Q: What does BLYP give for phosphorus-site selenium in niobium monophosphide (NbP) [I4_1md] (5.56% Se-doped)?
A: The calculated energy of the lowest unoccupied state relative to the highest occupied state is 0.000 eV.

Q: What does GGA-PBEsol give for the (11-20) surface plane of iron palladium (FePd) [R-3m] (6.7 Å slab)?
A: The surface energy σ is 2.07 J/m².

Task: estimate the GGA-PBE result for a (11-20)-oriented NbWCN surface [P3m1] (7.4 Å slab).
Answer: mean nearest-neighbour distance 2.119 angstrom, slab thickness d between the centres of the outermost atoms 5.820 angstrom and minimum interatomic distance 2.021 angstrom

Task: estimate the GGA-PBEsol result for Rb2CaSnCl6 [R3].
Answer: calculated largest gap near E_F 3.547 eV and calculated energy of the lowest unoccupied state relative to the highest occupied state 3.547 eV